DFT results

DFT (r2SCAN) run on tetragonal AgCdHgAlTe4 (I-4) finished: electron effective mass m* = 0.09 m0
DFT (PBEsol) run on trigonal KMgSbCl6 (P312) finished: electron effective mass m* = 1.22 m0
DFT (r2SCAN) run on CaBi2O4 (Fdd2) finished: electron effective mass m* = 0.48 m0
DFT (PBEsol) run on monoclinic ordered Cs0.5Rb1.5LiSb (Pm) finished: electron effective mass m* = 0.16 m0